When a defect of charge +2 consisting of holes self-trapped as a peroxide in non-crystalline InGaZnO₄ (charge +2, as a peroxide ion, with O bonded to Ga at 1.89 Å, In at 2.35 Å, and O bonded to Zn at 2.01 Å, In at 2.21 Å) is calculated with r²SCAN (remark: a learned potential made the glass), the bond length d(O-O) is 1.493 Å, the highest harmonic vibrational frequency of the defect atoms (host fixed) is 879 cm-1 and the mean Bader atomic charge Q_B of the specified O atoms is -0.72 e.
We ran harmonic transition-state theory on rev-vdW-DF2 on Ru(cyclo-CH₂CHCHCHCHCH)(CO)₃* → Ru(CO)₃* + cyclo-CH₂CHCHCHCHCH* on Ru(101̄5) (remark: this method missed its lab check on barriers) and found that its log₁₀ of the forward rate constant k_f (s⁻¹) at 200 °C is 9.3, its log₁₀ of the forward rate constant k_f (s⁻¹) at 300 °C is 10.0, its log₁₀ of the forward rate constant k_f (s⁻¹) at 400 °C is 10.5 and its log10 of the reverse rate constant in s⁻¹ at 300 °C, per site at unit coverages is 1.5.
When one NH3 molecule in SiO₂ (amorphous, low density) (at one supercell's bottleneck, ringed by 9 Si and 9 O atoms and centred 2.8 Å from the nearest atom of the empty host, with a closest H–O contact of 2.33 Å) is calculated with rev-vdW-DF2 on r2SCAN+rVV10 geometries (remark: not checked against measurements; the glass is a bond-switching model; one of the path's saddles is unconfirmed, so the barrier may be too low; a lower path may be missing; the top is approximate, as no saddle converged), the overall permeation barrier along the optimal minimum-energy path (MEP) through the glass, referenced to the isolated gas species is -0.18 eV and the diffusion barrier (highest point on the lowest-barrier path through the glass, relative to the lowest-energy site) is 0.55 eV.
We ran rev-vdW-DF2//r2SCAN+rVV10 on SiH2(NEt2)2 adsorbed on bare monoclinic HfO2(-111) (molecularly adsorbed at 0.57 per nm²) (remark: not checked against measurements) and found that its E_ads (negative for stable adsorption) is -1.59 eV.
When Rhᵢ in beta-Si₃N₄ (spin magnetic moments of 1 and 2 μB in charge states +2 and +1, respectively) is calculated with DD-r2SCAN (remark: a lower electronic state was found; such barriers missed their lab check, and real ones can be far lower), the classical h⁺ capture barrier (CCD curve crossing, q_initial = +1) is 0.00 eV and the nonradiative hole capture barrier in the Marcus approximation, charge state +1 before capture is 0.00 eV.
When the etch step (*Si)2(*SiH)CH + HCl(g) → (*Si)2CH2 + *SiHCl (HCl breaking the C-Si dimer bond; C in place of the reacting Si atom) on hydrogen-passivated Si(100)-2×1 surface with one hydrogen atom on each dimer atom (1.18 nm² surface cell) is calculated with HSE06-D3(BJ)//r2SCAN+rVV10 with a ωB97M-V cluster correction (remark: r2SCAN+rVV10 missed its lab check on barriers), the E_a (from the adsorbed state) is 1.92 eV, the energy of the transition state with respect to the infinitely separated reactants is 1.65 eV, the reverse barrier height is 3.50 eV and the overall reaction barrier, taken as the greatest climb from any state to one after it is 1.92 eV.